a layer of atomic O on the Al-terminated RuAl(100) surface, 5.6 O atoms/nm² by r²SCAN+rVV10 on rescaled rev-vdW-DF2 geometries (remark: the same calculation in rev-vdW-DF2 missed its lab check on pure metals) -> mean adsorption energy per adsorbed O atom with respect to gaseous H$_2$O minus H$_2$, negative = exothermic -1.16 eV